1. amorphous Al2O3 with 7.2 OH per nm², reaction [C5H7O2]* + Mo(CO)6 → [C5H7O2]Mo(CO)5* + CO at a full inhibitor layer of acetylacetone (enol) (bound by Hacac + OH* → C5H7O2* + H2O; 3.6 per nm²), 1.11 nm² cell, gas at 10 Pa: transition-state theory on r2SCAN+rVV10 (remark: not checked against measurements; one patch of a glass that a learned potential made; the slab has a lower form; with estimated vibrations) Arrhenius activation energy at 250 °C, relative to the adsorbed state 1.25 eV, log10(ν / s⁻¹) of the reaction out of the adsorbed state at 250 °C 12.9, log k (base 10, k in s⁻¹) for the surface reaction from the adsorbed state at 250 °C 0.9, log10 of the back-reaction rate constant in s⁻¹ at 250 °C 9.2, log10 of the reaction probability per surface collision at 250 °C -12.0
2. amorphous Si3N4 with 4.3 NH2 and 4.3 NH per nm², reaction N-H* + HBpin → N-B(pin)* + H2 (HBpin = pinacolborane), 1.16 nm² cell, gas at 10 Pa: transition-state theory on optB88-vdW//r2SCAN+rVV10 (remark: r2SCAN+rVV10 missed its lab check on sticking probabilities; its edge-sharing tetrahedra may be unusually reactive; one patch of a glass that a learned potential made; the slab has a lower form) Arrhenius activation energy at 250 °C, relative to the adsorbed state 0.90 eV, log k (base 10, k in s⁻¹) for the surface reaction from the adsorbed state at 250 °C 3.7, log10 of the back-reaction rate constant in s⁻¹ at 250 °C -4.2, log10 of the reaction probability per surface collision at 250 °C -6.1
3. amorphous HfO2 with 6.7 OH/nm², reaction O-H* + HfCp(NMe2)3 → O-Hf(C5H5)(NMe2)2* + HNMe2 (HfCp(NMe2)3 = (cyclopentadienyl)tris(dimethylamido)hafnium) at a full inhibitor layer of pivalic acid (bound by tBuCOOH + OH* → C5H9O2* + H2O; 3.3 per nm²), 1.19 nm² cell, gas at 10 Pa: transition-state theory on rev-vdW-DF2//r2SCAN+rVV10 (remark: not checked against measurements; a surface atom is drawn up, over an unknown barrier; an unconfirmed saddle; one patch of a glass that a learned potential made; with estimated vibrations) Arrhenius activation energy at 250 °C, relative to the adsorbed state 2.60 eV, log k (base 10, k in s⁻¹) for the surface reaction from the adsorbed state at 250 °C -17.0, log10 of the back-reaction rate constant in s⁻¹ at 250 °C 8.1, log10 of the reaction probability per surface collision at 250 °C -31.4
4. (101) surface of α-cristobalite SiO2 with an areal chlorine density of 4.9 nm⁻², reaction Mo(CO)6 → Mo(CO)5* + CO, 1.63 nm² cell, gas at 10 Pa: transition-state theory on rev-vdW-DF2//r2SCAN+rVV10 (remark: this method missed its lab check on sticking probabilities) Arrhenius activation energy at 250 °C, relative to the adsorbed state 1.49 eV, log k (base 10, k in s⁻¹) for the surface reaction from the adsorbed state at 250 °C -0.4, log10 of the back-reaction rate constant in s⁻¹ at 250 °C 10.6, log10 of the reaction probability per surface collision at 250 °C -14.8
5. Cl-capped silicon (100)-(2×1) surface, one Cl on each atom of the dimers, reaction Cl* + B2H6 → H* + B2H5Cl, 1.18 nm² cell, gas at 10 Pa: transition-state theory on ωB97M-V//r2SCAN+rVV10 (remark: r2SCAN+rVV10 missed its lab check on sticking probabilities) Arrhenius activation energy at 250 °C, relative to the adsorbed state 1.99 eV, log k (base 10, k in s⁻¹) for the surface reaction from the adsorbed state at 250 °C -8.0, log10 of the back-reaction rate constant in s⁻¹ at 250 °C -5.5, log10 of the reaction probability per surface collision at 250 °C -21.2
6. clean Cu(111) surface, reaction Ru(tmm)(CO)3 → Ru(tmm)(CO)2* + CO* (Ru(tmm)(CO)3 = tricarbonyl(trimethylenemethane)ruthenium) at a full inhibitor layer of butylamine (bound by BuNH2 → C4H10N* + ½ H2; 6.1 per nm²), less one molecule per cell,, 1.48 nm² cell, gas at 10 Pa: transition-state theory on r2SCAN+rVV10 (remark: not checked against measurements; an unconfirmed saddle; with estimated vibrations) Arrhenius activation energy at 250 °C, relative to the adsorbed state 2.41 eV, log10(ν / s⁻¹) of the reaction out of the adsorbed state at 250 °C 13.0, log k (base 10, k in s⁻¹) for the surface reaction from the adsorbed state at 250 °C -10.2, log10 of the back-reaction rate constant in s⁻¹ at 250 °C 12.4, log10 of forward reaction events per site per second at 250 °C, disregarding the reverse reaction -19.5
7. clean W(110) surface, reaction Mo(PhEt)2 → C16H19Mo* + H* (by C-H scission; Mo(PhEt)2 = bis(ethylbenzene)molybdenum) at a full inhibitor layer of aniline (bound by aniline → C6H6N* + ½ H2; 2.0 per nm²), less one molecule per cell,, 1.48 nm² cell, gas at 10 Pa: transition-state theory on r2SCAN+rVV10 (remark: not checked against measurements; with estimated vibrations) Arrhenius activation energy at 250 °C, relative to the adsorbed state 0.28 eV, log10(ν / s⁻¹) of the reaction out of the adsorbed state at 250 °C 13.1, log k (base 10, k in s⁻¹) for the surface reaction from the adsorbed state at 250 °C 10.4, log10 of the back-reaction rate constant in s⁻¹ at 250 °C 9.2
8. clean Mo(110) surface, reaction MoO2Cl2 → MoO2Cl* + Cl* at a full inhibitor layer of chlorotrimethylsilane (bound by SiMe3Cl → SiC3H9* + Cl*; 2.0 per nm²), 1.54 nm² cell, gas at 10 Pa: transition-state theory on r2SCAN+rVV10 (remark: not checked against measurements; an unconfirmed saddle; the inhibitors move aside, over an unknown barrier; with estimated vibrations) Arrhenius activation energy at 400 °C, relative to the adsorbed state 0.21 eV, log10(ν / s⁻¹) of the reaction out of the adsorbed state at 400 °C 13.2, log k (base 10, k in s⁻¹) for the surface reaction from the adsorbed state at 400 °C 11.7, log10 of the back-reaction rate constant in s⁻¹ at 400 °C 9.7, log10 of forward reaction events per site per second at 400 °C, disregarding the reverse reaction 4.2
9. pristine (100) surface of TiN, reaction [C2H3O2]* + Mo(C6H6)2 → [C2H3O2]Mo(C6H6)* + C6H6 at a full inhibitor layer of acetic acid (bound by AcOH → C2H3O2* + ½ H2; 5.6 per nm²), 1.78 nm² cell, gas at 10 Pa: transition-state theory on optB88-vdW//r2SCAN+rVV10 (remark: not checked against measurements; from a constrained structure, not a true saddle; with estimated vibrations) Arrhenius activation energy at 250 °C, relative to the adsorbed state 3.58 eV, log k (base 10, k in s⁻¹) for the surface reaction from the adsorbed state at 250 °C -21.8, log10 of the back-reaction rate constant in s⁻¹ at 250 °C -3.6
10. bare Ru(0001), reaction Ru(EtCp)2 → C14H17Ru* + H* (by C-H scission; Ru(EtCp)2 = bis(ethylcyclopentadienyl)ruthenium) at a full inhibitor layer of HCOOH (bound by HCOOH → CHO2* + ½ H2; 7.6 per nm²), 1.57 nm² cell, gas at 10 Pa: transition-state theory on rev-vdW-DF2//r2SCAN+rVV10 (remark: not checked against measurements; from a constrained structure, not a true saddle; with estimated vibrations) Arrhenius activation energy at 250 °C, relative to the adsorbed state 3.08 eV, log k (base 10, k in s⁻¹) for the surface reaction from the adsorbed state at 250 °C -16.8, log10 of the reaction probability per surface collision at 250 °C -28.8
11. OH-covered Cu2O(100) (5.6 bridging OH per nm²), a model for native Cu oxide, reaction [C4H9O3P]H* + Ru(EtCp)2 → [C4H9O3P]Ru(EtCp)* + EtCpH (Ru(EtCp)2 = bis(ethylcyclopentadienyl)ruthenium) at a full inhibitor layer of butylphosphonic acid (bound by BuPO3H2 + OH* → PC4H10O3* + H2O; 5.6 per nm²), 1.43 nm² cell, gas at 10 Pa: transition-state theory on rev-vdW-DF2//r2SCAN+rVV10 (remark: not checked against measurements; a surface atom is drawn up, over an unknown barrier; crowded by its periodic images; from a constrained structure, not a true saddle; with estimated vibrations) Arrhenius activation energy at 250 °C, relative to the adsorbed state 8.29 eV, log k (base 10, k in s⁻¹) for the surface reaction from the adsorbed state at 250 °C -65.8
12. amorphous WO3 with an OH density of 4.1 nm⁻², as a model of native W oxide, reaction O-H* + Ru(EtCp)2 → O-Ru(EtCp)* + EtCpH (Ru(EtCp)2 = bis(ethylcyclopentadienyl)ruthenium) at a full inhibitor layer of (dimethylamino)trimethylsilane (bound by SiMe3(NMe2) + H* → SiC3H9* + C2H7N; 2.7 per nm²), 1.46 nm² cell, gas at 10 Pa: transition-state theory on rev-vdW-DF2//r2SCAN+rVV10 (remark: not checked against measurements; a higher saddle may lie on the way; an unconfirmed saddle; one patch of a glass that a learned potential made; with estimated vibrations) Arrhenius activation energy at 250 °C, relative to the adsorbed state 3.61 eV, log k (base 10, k in s⁻¹) for the surface reaction from the adsorbed state at 250 °C -21.6, log10 of the back-reaction rate constant in s⁻¹ at 250 °C 10.4, log10 of the reaction probability per surface collision at 250 °C -35.1